Simulation summary

Calculations on Cd2I3Cl (R-3m) (+1.6% biaxial strain in the (0001) plane, other dimensions held) with r2SCAN+D3(BJ) yield a calculated smallest direct gap of 2.361 eV.

Calculations on MgGe2ZrO5 (P3m1) (+1.5% (0001) biaxial strain, out-of-plane dimension fixed) with r2SCAN+rVV10 yield a calculated smallest direct gap of 1.580 eV.

With GW (G0W0 from PBE), we obtain for YAlN2 (P3m1) a calculated smallest direct gap of 3.519 eV.

Calculations on SnSi2Ge3 (Imm2) with GW (G0W0 from PBE) yield a calculated smallest direct gap of 1.006 eV.

Calculations on YSc2N3 (Cmcm) (-0.75% uniaxial deformation along [010]) with r²SCAN yield a calculated smallest direct gap of 0.908 eV.

Calculations on SrCdO2 (R-3m) with RPBE yield a calculated smallest direct gap of 2.532 eV.

Calculations on RbAlPBr (Cc) (+0.5% biaxial strain in the (100) plane) with HSE06 yield a calculated smallest direct gap of 2.886 eV.

Calculations on a sheet of GeS with HSE06 yield a calculated smallest direct gap of 3.531 eV.

With GLLB-SC, we obtain for ordered Cd0.5Zn0.5S (P3m1) (under biaxial strain of +1% in the (0001) plane) a calculated smallest direct gap of 2.736 eV.

Calculations on ordered GeS0.25Se0.75 (Pm) (at a pressure of 4 GPa) with HSE06 yield a calculated smallest direct gap of 1.335 eV.

With r²SCAN, we obtain for Sc2AlN3 (I4/mmm) (+3% uniaxial deformation along [110]) a calculated smallest direct gap of 0.781 eV.

Calculations on PbZnS2 (R-3m) with HSE06 yield a calculated smallest direct gap of 1.476 eV.